Calculated properties

Pb2Hg2SeTe3 (R-3m), lattice fixed to that of Pb2Sn2SeTe3; LDA (remark: doubtful); D(E) averaged from about 0.2 eV below to about 0.2 eV above EF 0.283 states/eV per atom
NiB (I4_1/amd); vdW-DF-C09; D(E) averaged from about 0.2 eV below to about 0.2 eV above EF 0.581 states/eV per atom
Y2TiRh3 (P4/mmm), on the lattice of Sc2TiRh3; PBEsol; D(E) averaged from about 0.2 eV below to about 0.2 eV above EF 0.688 states/eV per atom; isotropically averaged Drude plasma energy 4.556 eV; basal-plane Drude plasma energy ħω_p 4.366 eV; intraband plasma energy for polarisation parallel to the c axis 4.912 eV; (ρλ)_avg over directions 10.10 10⁻¹⁶ Ω m²; basal-plane ρλ 10.84 10⁻¹⁶ Ω m²
Nb3Mo3RuRh (Pmm2); r²SCAN+SOC; D(E) averaged from about 0.2 eV below to about 0.2 eV above EF 0.976 states/eV per atom
ScAlRh2 (Fm-3m), lattice fixed to that of ScZrRh2; mBEEF; D(E) averaged from about 0.2 eV below to about 0.2 eV above EF 0.197 states/eV per atom; avg. Fermi velocity vF 4.587 10⁵ m/s
Y2Cu3Zn (Cm); HSE06; D(E) averaged from about 0.2 eV below to about 0.2 eV above EF 0.528 states/eV per atom
HfZrNb2Ge2 (I4mm); r2SCAN; D(E) averaged from about 0.2 eV below to about 0.2 eV above EF 0.453 states/eV per atom
Hf2Se3Te (P3m1), under uniaxial strain of -1.5% in the [1-100] direction; LDA; D(E) averaged from about 0.2 eV below to about 0.2 eV above EF 0.194 states/eV per atom
Ti3Au (P4/mmm); optB88-vdW; D(E) averaged from about 0.2 eV below to about 0.2 eV above EF 1.037 states/eV per atom; avg. Fermi velocity vF 1.988 10⁵ m/s
Cr3Si-type Nb3Rh, under uniaxial strain of +1% in the [110] direction; PBEsol; D(E) averaged from about 0.2 eV below to about 0.2 eV above EF 0.790 states/eV per atom; ΔE vs. the undeformed cell 1.071 meV/atom; stress along the uniaxial loading direction (positive for tension) 2.075 GPa
Zr3S4Te2 (P3m1), -2% biaxial strain parallel to (0001); MVS; D(E) averaged from about 0.2 eV below to about 0.2 eV above EF 0.213 states/eV per atom
V2MoSi (Ama2); HSE06 (remark: doubtful: the average over energy may be far from the value at the Fermi level itself, and can even change the other way); D(E) averaged from about 0.2 eV below to about 0.2 eV above EF 0.321 states/eV per atom